| compound | space group | functional | remark | formation energy per atom [eV per atom] | measured |
|---|---|---|---|---|---|
| orthorhombic Zn₂MgO₃ | Cmc2₁, orthorhombic | r2SCAN meta-GGA | doubtful: it includes the strain energy of another functional's geometry | -2.1 | - |
| trigonal GeCdZnO₃ | P3m1, trigonal | GGA-PBEsol | - | -1.0 | - |
| triclinic NbNaOH₃ | P1̄, triclinic | r2SCAN meta-GGA | doubtful: it includes the strain energy of another functional's geometry | -0.7 | - |
| monoclinic NiPtIr₂Si₄ | Pm, monoclinic | MACE-MPA-0 (machine-learned potential) | - | -0.7 | - |
| orthorhombic Nb₄Ta₂AsP₅ | Imm2, orthorhombic | GGA-PBEsol | - | -1.0 | - |
| cubic InF₃ | Pm3̄m, cubic | DFT-LDA | - | -2.6 | InF3 (R-3c): formation enthalpy -1189.9 kJ/mol (298 K) |
| rhombohedral ordered MgZr₀.₅Hf₀.₅S₃ | R3, rhombohedral | r2SCAN meta-GGA | doubtful: it includes the strain energy of another functional's geometry | -1.7 | - |
| In3Ag5O4 | C2/m | GGA-PBE | - | -0.3 | - |
| monoclinic ordered Ta₁.₅Nb₁.₅Br₈ | Cm, monoclinic | SevenNet-l3i5+D3(BJ) (machine-learned potential) | - | -1.1 | - |
| monoclinic Ga₂Ir₂Y₃Sb₂ | C2/m, monoclinic | SevenNet-0 (machine-learned potential) | - | -0.8 | - |
| cubic TiCuPt | F4̄3m, cubic | MACE-MPA-0 (machine-learned potential) | - | -0.2 | - |
| orthorhombic ordered Ta₀.₅Nb₀.₅N | Pmm2, orthorhombic | revPBE | - | -1.2 | - |